Within HISS, a vacancy–sulfur defect pair (V_Ga–S_O) in beta-gallia (occupying the Ga(4 O, mean 1.84 Å) and O(4 Ga, mean 2.01 Å) sites, net magnetization 1 μB in charge state +2 and 0 μB in charge state +1, metastable configuration in charge states +2 and +1) (remark: it has rearranged away from the named sites; one charge is never the lowest (negative U); the same atoms are lower as another defect; the host also self-traps holes; such barriers missed their lab check, and real ones can be far lower) is found to have a classical activation energy for hole capture at charge +1, from the CC diagram of 0.21 eV and a Marcus barrier for hole capture in charge state +1 of 0.14 eV. A substitutional carbon impurity at the oxygen site in rutile stannic oxide (net spin moment of 0 μB for the +4 charge state and 1 μB for the +3, metastable (not ground-state) structure at +4 and +3) was studied in HSE06 hybrid DFT (remark: it has rearranged away from the named sites; one charge is never the lowest (negative U); the same atoms are lower as another defect; from an extrapolated curve; such barriers missed their lab check, and real ones can be far lower), where its classical barrier to electron trapping by the defect in charge state +4, from configuration-coordinate curves equals 0.02 eV, its Marcus barrier for electron capture in charge state +4 equals 0.03 eV and its Marcus barrier for hole capture in charge state +3 equals 0.06 eV. A substitutional bismuth impurity at the zinc site in zinc(II) oxide (total magnetization (μB): 0 for q = +3, 1 for q = +2) was studied in HSE06 hybrid DFT (remark: one vibration describes it poorly; such barriers missed their lab check, and real ones can be far lower), where its classical barrier to electron trapping by the defect in charge state +3, from configuration-coordinate curves equals 0.99 eV, its Marcus barrier for electron capture in charge state +3 equals 0.42 eV, its classical activation energy for hole capture at charge +2, from the CC diagram equals 0.33 eV and its Marcus barrier for hole capture in charge state +2 equals 0.21 eV. Within HISS, Tc on Ge's site in rutile GeO2 (space group P42/mnm) (net spin 2 μB at charge +1 and 3 μB at charge 0) (remark: such barriers missed their lab check, and real ones can be far lower) is found to have a classical barrier to electron trapping by the defect in charge state +1, from configuration-coordinate curves of 1.45 eV, a Marcus barrier for electron capture in charge state +1 of 1.65 eV and a Marcus barrier for hole capture in charge state 0 of 0.07 eV. A substitutional carbon impurity at the oxygen site in corundum (aluminium oxide) (total spin moment of 1 μB in the -1 charge state and 0 μB in the -2 charge state, with a metastable structure in the -2 charge state) was studied in r2SCAN meta-GGA (remark: such barriers missed their lab check, and real ones can be far lower), where its classical barrier to electron trapping by the defect in charge state -1, from configuration-coordinate curves equals 0.19 eV, its Marcus barrier for electron capture in charge state -1 equals 0.18 eV and its Marcus barrier for hole capture in charge state -2 equals 2.45 eV. A substitutional mercury impurity at the titanium site in rutile titania (space group P42/mnm, No. 136) (total spin moment of 0 μB in the 0 charge state and 1 μB in the -1 charge state, with a metastable structure in the -1 charge state) was studied in HISS (remark: one charge is never the lowest (negative U); the carrier changes its orbital on the way; depends on the cell's size; the host also self-traps holes; from an extrapolated curve; such barriers missed their lab check, and real ones can be far lower), where its classical activation energy for hole capture at charge -1, from the CC diagram equals 1.14 eV and its Marcus barrier for hole capture in charge state -1 equals 1.36 eV. Within r2SCAN meta-GGA, nitrogen in an interstitial position in HZO (space group Pc, No. 7) (total magnetization (μB): 0 for q = +1, 1 for q = 0) (remark: one vibration describes it poorly; the host also self-traps holes; such barriers missed their lab check, and real ones can be far lower) is found to have a classical activation energy for hole capture at charge 0, from the CC diagram of 0.00 eV. A vacancy–magnesium defect pair (V_In–Mg_In) in bixbyite indium sesquioxide (space group Ia-3, No. 206) (at In sites with 6 O neighbors (average 2.18 Å) and 6 O neighbors (average 2.19 Å), spin moment 3 μB in the +1 charge state and 2 μB in the 0 charge state) was studied in HSE06 hybrid DFT (remark: the same atoms are lower as another defect; the carrier changes its orbital on the way; such barriers missed their lab check, and real ones can be far lower), where its classical barrier to electron trapping by the defect in charge state +1, from configuration-coordinate curves equals 0.14 eV and its Marcus barrier for electron capture in charge state +1 equals 0.26 eV. An oxygen interstitial in polar orthorhombic hafnium dioxide (space group Pca21, No. 29) (total magnetization (μB): 1 for q = +1, 0 for q = 0) was studied in HSE06 hybrid DFT (remark: one charge is never the lowest (negative U); the carrier changes its orbital on the way; from an extrapolated curve; such barriers missed their lab check, and real ones can be far lower), where its classical activation energy for hole capture at charge 0, from the CC diagram equals 0.03 eV. A substitutional chromium impurity at the lanthanum site in hexagonal lanthanum(III) oxide (space group P-3m1, No. 164) (total magnetization (μB): 3 for q = 0, 4 for q = -1) was studied in r2SCAN meta-GGA (remark: the carrier changes its orbital on the way; one vibration describes it poorly; from an extrapolated curve; such barriers missed their lab check, and real ones can be far lower), where its classical barrier to electron trapping by the defect in charge state 0, from configuration-coordinate curves equals 0.00 eV. Within DD-r2SCAN, a substitutional antimony impurity at the zirconium site in monoclinic zirconium oxide (total magnetization (μB): 0 for q = +1, 1 for q = 0) (remark: one charge is never the lowest (negative U); the host also self-traps holes; such barriers missed their lab check, and real ones can be far lower) is found to have a classical activation energy for hole capture at charge 0, from the CC diagram of 1.60 eV and a Marcus barrier for hole capture in charge state 0 of 1.02 eV. A carbon–boron defect pair (C_Si–B_Si) in beta-silicon nitride (total magnetization (μB): 1 for q = -2, 0 for q = -3) was studied in DD-r2SCAN (remark: the pair isn't bound at some charges; one vibration describes it poorly; such barriers missed their lab check, and real ones can be far lower), where its classical barrier to electron trapping by the defect in charge state -2, from configuration-coordinate curves equals 0.21 eV, its Marcus barrier for electron capture in charge state -2 equals 0.07 eV and its Marcus barrier for hole capture in charge state -3 equals 0.89 eV. A substitutional titanium impurity at the zinc site in zinc(II) selenide (total magnetization (μB): 0 for q = +2, 1 for q = +1) was studied in r2SCAN meta-GGA (remark: such barriers missed their lab check, and real ones can be far lower), where its classical barrier to electron trapping by the defect in charge state +2, from configuration-coordinate curves equals 1.11 eV, its Marcus barrier for electron capture in charge state +2 equals 1.21 eV, its classical activation energy for hole capture at charge +1, from the CC diagram equals 0.00 eV and its Marcus barrier for hole capture in charge state +1 equals 0.00 eV. A substitutional platinum impurity at the magnesium site in magnesia (total magnetization (μB): 2 for q = 0, 1 for q = -1) was studied in r2SCAN meta-GGA (remark: from an extrapolated curve; such barriers missed their lab check, and real ones can be far lower), where its classical barrier to electron trapping by the defect in charge state 0, from configuration-coordinate curves equals 0.00 eV. Within DD-r2SCAN, a fluorine–magnesium defect pair (F_i–Mg_Zn) in IGZO (space group P2/m, No. 10) (cation-ordered cell, M = 2 μB at charge +1, M = 1 μB at charge 0, metastable structure in charge state 0) (remark: the same atoms are lower as another defect; the spin is unsure; from an extrapolated curve; such barriers missed their lab check, and real ones can be far lower) is found to have a classical barrier to electron trapping by the defect in charge state +1, from configuration-coordinate curves of 0.48 eV, a Marcus barrier for electron capture in charge state +1 of 0.55 eV, a classical activation energy for hole capture at charge 0, from the CC diagram of 0.01 eV and a Marcus barrier for hole capture in charge state 0 of 0.01 eV. A substitutional technetium impurity at the titanium site in tetragonal strontium titanium oxide (space group I4/mcm, No. 140) (total magnetization (μB): 2 for q = +1, 3 for q = 0) was studied in HSE06 hybrid DFT (remark: the carrier changes its orbital on the way; depends on the cell's size; may include a distortion of the host itself; from an extrapolated curve; such barriers missed their lab check, and real ones can be far lower), where its classical activation energy for hole capture at charge 0, from the CC diagram equals 0.13 eV. A substitutional tungsten impurity at the aluminum site in aluminum nitride (total magnetization (μB): 1 for q = +2, 2 for q = +1) was studied in DD-r2SCAN (remark: from an extrapolated curve; such barriers missed their lab check, and real ones can be far lower), where its classical activation energy for hole capture at charge +1, from the CC diagram equals 1.04 eV. Within HSE06 hybrid DFT, a substitutional boron impurity at the silicon site in 3C-silicon carbide (space group F-43m, No. 216) (total magnetization (μB): 1 for q = 0, 0 for q = -1) (remark: such barriers missed their lab check, and real ones can be far lower) is found to have a classical barrier to electron trapping by the defect in charge state 0, from configuration-coordinate curves of 0.13 eV. A substitutional phosphorus impurity at the silicon site in disilicon dinitride oxide (space group Cmc21, No. 36) (total spin moment of 1 μB in the -2 charge state and 0 μB in the -3 charge state, with a metastable structure in the -2 charge state) was studied in DD-r2SCAN (remark: it has rearranged away from the named sites; one charge is never the lowest (negative U); such barriers missed their lab check, and real ones can be far lower), where its classical barrier to electron trapping by the defect in charge state -2, from configuration-coordinate curves equals 0.02 eV and its Marcus barrier for electron capture in charge state -2 equals 0.03 eV. A hydrogen–gallium defect pair (H_i–Ga_As) in gallium(III) arsenide (total magnetization (μB): 1 for q = 0, 0 for q = -1) was studied in HISS (remark: from an extrapolated curve; such barriers missed their lab check, and real ones can be far lower), where its classical activation energy for hole capture at charge -1, from the CC diagram equals 0.19 eV. A vacancy–germanium defect pair (V_Ga–Ge_Ga) in gallium(III) nitride (total magnetization (μB): 3 for q = +1, 2 for q = 0) was studied in r2SCAN meta-GGA (remark: the spin is unsure; from an extrapolated curve; such barriers missed their lab check, and real ones can be far lower), where its classical activation energy for hole capture at charge 0, from the CC diagram equals 0.01 eV. A copper–boron defect pair (Cu_i–B_Si) in α-quartz silicon dioxide (total spin moment of 1 μB in the -1 charge state and 0 μB in the -2 charge state, with a metastable structure in the -1 charge state) was studied in HSE06 hybrid DFT (remark: it has rearranged away from the named sites; one charge is never the lowest (negative U); such barriers missed their lab check, and real ones can be far lower), where its classical barrier to electron trapping by the defect in charge state -1, from configuration-coordinate curves equals 1.19 eV and its Marcus barrier for electron capture in charge state -1 equals 0.82 eV. A tin–nitrogen defect pair (Sn_Si–N_Si) in silicon (total magnetization (μB): 0 for q = +1, 1 for q = 0) was studied in r2SCAN meta-GGA (remark: from an extrapolated curve; such barriers missed their lab check, and real ones can be far lower), where its classical activation energy for hole capture at charge 0, from the CC diagram equals 0.02 eV. Within r2SCAN meta-GGA, a vacancy–sulfur defect pair (V_C–S_C) in cubic diamond (carbon) (total magnetization (μB): 0 for q = 0, 1 for q = -1) (remark: such barriers missed their lab check, and real ones can be far lower) is found to have a classical barrier to electron trapping by the defect in charge state 0, from configuration-coordinate curves of 1.97 eV and a Marcus barrier for electron capture in charge state 0 of 1.64 eV.